Simulation summary

Crystal  Case  Method  Remark  Quadrupole coupling C_Q of ¹⁷O [MHz]
a-InGaZnO4 at a low density of 5.53 g/cm³  O atom (bonded to 5 Zn; 3.52 Å from the defect) at an O vacancy (charge 0; the missing O was bonded to 1 In, 2 Ga and 1 Zn; nearest metals Ga at 1.7 Å, Zn at 1.8 Å, In at 2.4 Å, Ga at 2.5 Å and Ga at 3.4 Å)  LAK on r2SCAN geometries  such values missed their lab check; a learned potential made the glass  2.32